Simulation summary

Q: What does ωB97M-V//ωB97X-D3(BJ) give for gaseous MoSF4 (name: tetrafluorosulfidomolybdenum)?
A: The Mo 4d share of the extra electron's orbital in the relaxed anion is 70 %, the F 2p share of the extra electron's orbital in the relaxed anion is 24 %, the share of the extra electron's orbital in the relaxed anion that lies outside the free atoms' occupied shells is 6 % and the root-mean-square radius of the extra electron's orbital in the relaxed anion is 1.3 Å.

Task: estimate the ωB97M-V//ωB97X-D3(BJ) result for gaseous Mo(PF3)3 (name: tris(trifluorophosphine)molybdenum).
Answer: Mo 4d share of the extra electron's orbital in the relaxed anion 46 %, P 3p share of the extra electron's orbital in the relaxed anion 20 %, P 3s share of the extra electron's orbital in the relaxed anion 10 %, Mo 5s share of the extra electron's orbital in the relaxed anion 6 %, F 2p share of the extra electron's orbital in the relaxed anion 5 % and share of the extra electron's orbital in the relaxed anion that lies outside the free atoms' occupied shells 12 %

Task: estimate the ωB97M-V//ωB97X-D3(BJ) result for gaseous MoClBr4 (name: tetrabromochloromolybdenum).
Answer: Mo 4d share of the extra electron's orbital in the relaxed anion 63 %, Br 4p share of the extra electron's orbital in the relaxed anion 26 %, Cl 3p share of the extra electron's orbital in the relaxed anion 8 % and root-mean-square radius of the extra electron's orbital in the relaxed anion 1.8 Å

Q: What does ωB97M-V//ωB97X-D3(BJ) give for gaseous MoO2(OiPr) (name: isopropoxodioxomolybdenum)?
A: The Mo 4d share of the extra electron's orbital in the relaxed anion is 62 %, the Mo 5s share of the extra electron's orbital in the relaxed anion is 26 %, the O 2p share of the extra electron's orbital in the relaxed anion is 10 % and the root-mean-square radius of the extra electron's orbital in the relaxed anion is 1.6 Å.

Q: What does ωB97M-V//ωB97X-D3(BJ) give for gaseous MoHCl4 (name: tetrachlorohydridomolybdenum)?
A: The Mo 4d share of the extra electron's orbital in the relaxed anion is 66 %, the Cl 3p share of the extra electron's orbital in the relaxed anion is 30 % and the root-mean-square radius of the extra electron's orbital in the relaxed anion is 1.7 Å.

Task: estimate the ωB97M-V//ωB97X-D3(BJ) result for gaseous MoO2(OH) (name: hydroxodioxomolybdenum).
Answer: Mo 4d share of the extra electron's orbital in the relaxed anion 61 %, Mo 5s share of the extra electron's orbital in the relaxed anion 27 %, O 2p share of the extra electron's orbital in the relaxed anion 10 % and root-mean-square radius of the extra electron's orbital in the relaxed anion 1.6 Å

Task: estimate the ωB97M-V//ωB97X-D3(BJ) result for gaseous Mo(CO)(NO) (name: carbonyl(nitrosyl)molybdenum) (remark: spin-contaminated).
Answer: Mo 4d share of the extra electron's orbital in the relaxed anion 71 %, Mo 5s share of the extra electron's orbital in the relaxed anion 28 % and root-mean-square radius of the extra electron's orbital in the relaxed anion 1.5 Å

Task: estimate the ωB97M-V//ωB97X-D3(BJ) result for gaseous Mo(NtBu)2(OH)2 (name: bis(tert-butylimido)dihydroxomolybdenum).
Answer: Mo 4d share of the extra electron's orbital in the relaxed anion 66 %, N 2p share of the extra electron's orbital in the relaxed anion 9 %, Mo 5s share of the extra electron's orbital in the relaxed anion 7 %, O 2p share of the extra electron's orbital in the relaxed anion 7 %, share of the extra electron's orbital in the relaxed anion that lies outside the free atoms' occupied shells 4 % and root-mean-square radius of the extra electron's orbital in the relaxed anion 1.6 Å

Q: What does ωB97M-V//ωB97X-D3(BJ) give for gaseous MoHF2 (name: difluorohydridomolybdenum)?
A: The Mo 4d share of the extra electron's orbital in the relaxed anion is 77 %, the F 2p share of the extra electron's orbital in the relaxed anion is 14 %, the Mo 5s share of the extra electron's orbital in the relaxed anion is 5 % and the root-mean-square radius of the extra electron's orbital in the relaxed anion is 1.4 Å.

Q: What does ωB97M-V//ωB97X-D3(BJ) give for gaseous MoCl2 (name: molybdenum dichloride)?
A: The Mo 4d share of the extra electron's orbital in the relaxed anion is 77 %, the Cl 3p share of the extra electron's orbital in the relaxed anion is 20 % and the root-mean-square radius of the extra electron's orbital in the relaxed anion is 1.6 Å.

Task: estimate the ωB97M-V//ωB97X-D3(BJ) result for gaseous MoCl4(NCMe)2 (name: bis(acetonitrile)tetrachloromolybdenum).
Answer: Mo 4d share of the extra electron's orbital in the relaxed anion 69 %, Cl 3p share of the extra electron's orbital in the relaxed anion 28 % and root-mean-square radius of the extra electron's orbital in the relaxed anion 1.7 Å

Task: estimate the ωB97M-V//ωB97X-D3(BJ) result for gaseous MoCp(NH2) (name: amido(cyclopentadienyl)molybdenum).
Answer: Mo 4d share of the extra electron's orbital in the relaxed anion 54 %, Mo 5s share of the extra electron's orbital in the relaxed anion 36 %, H 1s share of the extra electron's orbital in the relaxed anion 4 % and root-mean-square radius of the extra electron's orbital in the relaxed anion 2.0 Å

Task: estimate the ωB97M-V//ωB97X-D3(BJ) result for gaseous MoCl3Br2 (name: dibromotrichloromolybdenum).
Answer: Mo 4d share of the extra electron's orbital in the relaxed anion 62 %, Br 4p share of the extra electron's orbital in the relaxed anion 24 %, Cl 3p share of the extra electron's orbital in the relaxed anion 12 % and root-mean-square radius of the extra electron's orbital in the relaxed anion 1.8 Å